orthorhombic Al2NiCo [Cmcm, No. 63] / GGA-PBE / a-axis lattice constant: 5.692 Å / b-axis length: 8.178 Å / unit cell dimension c: 4.087 Å / crystal density: 5.991 g/cm^3 / mean distance to the closest neighbouring atom: 2.468 Å / shortest interatomic contact: 2.466 Å
orthorhombic ordered Hf0.25Ti0.75N [Cmmm, No. 65] / r²SCAN / density of states N(E) averaged over approximately E_F ± 0.4 eV: 0.406 states/eV per atom
trigonal AlInPAs [P3m1, No. 156], (11-20) facet, 8.1 Å thick film / HSE06@PBE / VBM depth below vacuum: 5.7 eV
rhombohedral ordered AlP0.5As0.5 [R3m, No. 160], Ge_Al center (next to 1 As and 3 P), 1 out of 14 / r²SCAN / total magnetization of the cell: 0.999 μ_B / max. atomic spin moment m_s: 0.143 μ_B
Sr2PH [P3m1], (11-20) surface, 4.4 Å film / GGA-PBEsol / surface energy σ: 0.5 J/m²
tetragonal NbGe2 (niobium digermanide) [I4/mmm, No. 139] / GGA-PBEsol / enthalpy of formation: -0.4 eV per atom [expt.: NbGe2 (hexagonal, P6222): formation enthalpy -87.1 kJ/mol (298 K, derived from disproportionation temperature and thermodynamic data)]
Ta5NbO15 [P1] / r²SCAN / atomic volume: 13 Å³/atom
sulvanite-type copper tantalum selenide, neutral V_Cu center, 32-site supercell, all Δμ = 0 relative to the elemental phases / GGA-PBEsol / formation energy: 1.1 eV